First-principles data

r²SCAN predicts that the (10-10) facet of Pd6SiTe2 [P-62m] (remark: on (10−10), with the saddle 0.27 eV below the gas) has an energy barrier for dissociating gaseous H2S on the surface (r²SCAN) of 0.00 eV.
derived from a search for surface states (r2SCAN+rVV10) gives Sr3PbSe4 [Pm-3m] a surface-to-bulk band gap ratio (semilocal DFT) of 74 %.
the study of adsorption in HSE06+D4 (starting from r2SCAN's structures) predicts that the (0001) surface of Hf2CSb2 [P-3m1] has a HSE06+D4 adsorption energy of hydrogen of 0.62 eV.
r²SCAN predicts that the (133) facet of Sc4ZrN4 [C2/m] has a work function of 2.64 eV.
RPBE against the same mixture relaxed again predicts that ScHf3P4 [Pm-3m] (compare: mixture) has an energy above the competing-phase mixture (RPBE) of 38 meV/atom.
HSE predicts that AgGaV2O7 [P2_1/c] has a magnetic moment per atom of 0.00 μB per atom.
r²SCAN predicts that ScMnAl [Imma] has a crystal density of 3.99 g cm⁻³, a decomposition energy ΔEd (compound minus competing phases) of 12 meV/atom, a cohesion energy of 4.01 eV/atom and an electronic density of states at the Fermi level N(EF) of 0.76 per eV per atom.
r²SCAN predicts that Rh2Ti2V2N3 [P-3m1] has a rigidity modulus of 123 GPa and a Young's modulus of 313 GPa.